rock-salt LiBr in Fm-3m
functional: r²SCAN
me*: 0.37 mₑ

tetragonal TiW₂ in I4/mmm, No. 139
functional: GGA-PBE
volume per atom: 16.1 Å3/atom